Q: What does DFT-HSE06 give for (Be, Hf)-codoped w-AlN with Be on 16.7% and Hf on 16.7% of cation sites (σ = 0, monodomain, single SQS configuration, Al32Be8Hf8N48) (remark: not checked against measurements)?
A: The stiffness matrix element C11 is 309 GPa, the stiffness matrix element C12 is 137 GPa, the stiffness matrix element C13 is 130 GPa, the stiffness matrix element C33 is 266 GPa and the stiffness matrix element C44 is 111 GPa.

Q: What does ωB97M-V//ωB97X-D3(BJ) give for the entrance-channel complex of the gas-phase RuCl2(CO)3 + BH3 → RuHCl(CO)3 + BH2Cl exchange reaction (singlet state) (remark: not checked against measurements)?
A: The enthalpy relative to the separated reactants at 298 K is -56.0 kJ/mol.

Q: What does LAK on r2SCAN geometries give for an In atom (bonded to 5 O at 2.09 to 2.16 Å) in a-In2O3 (defect-free, melt-quenched sample 4) (remark: such values missed their lab check, which had only other elements; a learned potential made the glass)?
A: The nuclear quadrupole interaction constant C_Q(¹¹⁵In) is 224 MHz.

Task: estimate the ωB97X-D3(BJ) result for gaseous Sb(OEt) (name: ethoxoantimony).
Answer: Hirshfeld partial charge on antimony 0.20 e, Hirshfeld fragment charge of the ethoxido ligand -0.21 e, Hirshfeld atomic spin population of antimony 1.80 and sum of Hirshfeld atomic spin populations over the ethoxide ligand 0.20

Q: What does DFT-HSE06 give for a substitutional silver impurity (Ag_Si) in elemental silicon (Si) (charge 0, spin 1/2, about Cs symmetry, nucleus: Si with 4 Si at 2.34 to 2.36 Å, 6.73 Å from the atom with the most spin, mean of 3 alike) (remark: not the lowest state that a search found; not HSE06's ground state; may be spin-contaminated; sensitive to the k-mesh)?
A: The ∫(ρ↑ − ρ↓) dV over the atom's Voronoi cell is -0.028 electrons, the integrated s spin density inside the atomic PAW sphere is -0.002 electrons, the integrated p spin density inside the atomic PAW sphere is -0.011 electrons and the d-projected spin magnetization within the atom's PAW sphere is -0.001 electrons.

Q: What does DFT-r2SCAN give for vacancy-mediated iron diffusion on the lanthanum sublattice in A-type lanthanum sesquioxide (path: the lowest for long-range travel within one plane, charge -3) (remark: a rival form or path lies close; the supercell may bias an open shell's anisotropy; not checked against measurements)?
A: The lowest principal value of the elastic dipole difference, saddle point minus orientation-averaged ground state (positive = expansive) is -3.7 eV, the intermediate principal value of the saddle-point elastic dipole tensor relative to the orientation-averaged ground state (positive = expansive) is 2.1 eV and the maximum eigenvalue of the elastic dipole difference P_saddle − ⟨Pgs⟩, with ⟨ ⟩ the average over orientations (positive = expansive) is 10.5 eV.

Task: estimate the harmonic transition-state theory on rev-vdW-DF2 result for the reaction Ir(acac)3* → Ir(CH3C(O)CC(CH3)O)(acac)2* + H* on Ir(111) precovered with 1.9 acac per nm² (1.61 nm² cell, acac: acetylacetonate) (remark: this method missed its lab check on clean surfaces' barriers; the barrier may be too high, as the path starts above the reactants' lowest state; any barrier to entering the layer is left out; may be too fast, as any rise to the separated fragments isn't counted).
Answer: log10 of the reactive sticking coefficient at 300 °C, neglecting site blocking by the layer -7.8

Q: What does HSE06 ΔSCF on r2SCAN+rVV10 geometries give for a surface Al atom (bonded to 3 O, and to F of the adsorbate; 0.5 Å above the adsorbate-free surface's top heavy atom; one of 2 alike) beside reacted WF6 (split into F4W (on Al and O) and 2 × F (on Al)) on clean α-Al2O3(0001) slab (at a coverage of 0.73/nm²) (remark: its lab check passed, but had no case like this; its calibration, in a metal, may not carry over; other products may be lower)?
A: The aluminum 2p3/2 ionisation energy referred to the adsorbate-free surface's vacuum level after calibration against a single measured line is 78.45 eV.

Q: What does r2SCAN + a Boltzmann size-effect model give for hcp calcium metal (P63/mmc, No. 194) ((0001) single crystal, transport along [11-20], fully diffuse surface scattering (p = 0))?
A: The electrical resistivity as a 5 nm thin film at 295 K is 20.1 μΩ-cm, the electrical resistivity as a 10 nm thin film at 295 K is 15.2 μΩ-cm and the electrical resistivity as a 20 nm thin film at 295 K is 12.3 μΩ-cm.

Task: estimate the rev-vdW-DF2//r2SCAN+rVV10 result for a neutral In atom on Ga's site in clean GaAs(001)(2×4)-β2 (2.55 nm² surface cell) (remark: r2SCAN+rVV10 missed its lab check).
Answer: segregation energy from the sixth atomic layer to the second atomic layer (a fourfold site) (negative if favourable) -0.16 eV, segregation energy from the sixth atomic layer to the second atomic layer (a threefold site) (negative if favourable) -0.13 eV and segregation energy from the sixth to the fourth atomic layer, negative if favourable -0.15 eV

Q: What does B2GP-PLYP-D3(BJ)//ωB97X-D3(BJ) give for gaseous SiMe3(OH) (name: hydroxytrimethylsilane) (remark: not checked against measurements)?
A: The vertical ionisation energy (VIE) is 10.23 eV and the adiabatic ionization energy is 9.32 eV.

Q: What does HSE06-D3(BJ) give for the band of the antisymmetric Si-C stretch of CH3 bonded to Si (mixed with the rock of CH3 bonded to Si; skeletal bend at Si bonded to two C, Cl and N; one mode per cell) at the reacting site after the step N-H* + SiMe3Cl → N-SiMe2Cl* + CH4 on β-Si3N4(0001) with 6.0 NH2 and 6.0 NH per nm² (1.5 nm² cell) (remark: the product may have lower forms)?
A: The average length of the stretching bonds is 1.858 angstrom.